| Crystal | Case | Theory | Remark | Result |
|---|---|---|---|---|
| bare (110) face of molybdenum | reaction HCOOH → O2CH* + H* (by O-H scission), 1.12 nm² supercell | RPBE//r2SCAN+rVV10 | not checked against measurements | ΔE, separated reactants → adsorbed products, annealed surface -1.75 eV |
| formation of 2 O* from surface-bound O2 on the (0001) facet of Ru with an adlayer of 2.5 acetylacetonate ligands per nm² | 1.59 nm² cell, acac: acetylacetonate | r2SCAN+rVV10//rev-vdW-DF2 | not checked against measurements; an adsorbed state may be short-lived | reaction energy E_rxn, non-interacting separate adsorbates -3.40 eV |
| methylated amorphous SiO2 with 2.8 Si-CH3/nm² and 1.4 OH/nm² (model of SiOCH) | reaction Ru(tmm)(CO)3 → Ru(tmm)(CO)2* + CO (Ru(tmm)(CO)3 = tricarbonyl(trimethylenemethane)ruthenium) at a full inhibitor layer of acetic acid (bound by AcOH + OH* → C2H3O2* + H2O; 0.7 per nm²), 1.45 nm² supercell | rev-vdW-DF2//r2SCAN+rVV10 | not checked against measurements; one patch of a glass that a learned potential made; the slab may have a lower form | final-state energy with products adsorbed, relative to reactants at infinite separation 1.03 eV; net reaction energy with reactants and products at infinite separation 1.15 eV |
| elementary step SiH2F2* + * → SiHF2* + H* on W(110) | - | rev-vdW-DF2 | not checked against measurements | reaction energy E_rxn, non-interacting separate adsorbates -0.17 eV |
| bare Cu(111) | reaction Co(CO)3(NO) → O* + C3CoNO3*, 0.88 nm² cell | optB88-vdW//r2SCAN+rVV10 | not checked against measurements | ΔE, separated reactants → adsorbed products, annealed surface -1.26 eV |
| elementary step CF3C(O)CC(CF3)O* + * → CF2C(O)CC(CF3)O* + F* on Rh(211) | - | optB88-vdW//rev-vdW-DF2 | not checked against measurements | reaction energy E_rxn, non-interacting separate adsorbates -0.95 eV |